Simulation summary

Task: estimate the r²SCAN result for ZrNbN2 (space group P3m1, trigonal).
Answer: calculated E_g 0.00 eV

Q: What does LDA give for MnTe (space group P63/mmc, hexagonal) (remark: doubtful)?
A: The average DOS within approximately ±0.2 eV of the Fermi level is 0.526 states/eV per atom.

Task: estimate the PBEsol result for Pb4SSe3 (space group Pmm2, orthorhombic).
Answer: lattice parameter a 4.276 Å, length of lattice vector b 12.10 Å, cell length c 4.277 Å, volumetric mass density 8.241 g/cm^3 and mean nearest-neighbour distance 2.992 Å

Task: estimate the GFN1-xTB (tight binding) result for SnSi6C4Ge3 (space group R3m) (remark: doubtful: it relaxed to a cell whose proportions differ from the given one's by over 8%).
Answer: average DOS within approximately ±0.4 eV of the Fermi level 0.164 states/eV per atom